{"formula": "ordered CuIn0.5Al0.5O2", "sg": "C2/m, No. 12", "xc": "PBE+U", "remark": "doubtful", "hole mass (harmonic mean over directions) [m_e]": 2.946}
{"formula": "YIn2AlO6", "sg": "R3, No. 146", "case": "uniaxial strain ε = -0.8% along [0001]", "xc": "PBEsol", "hole mass (harmonic mean over directions) [m_e]": 2.162, "energy relative to the unstrained cell [meV/atom]": 0.517, "uniaxial stress, positive in tension [GPa]": -1.438}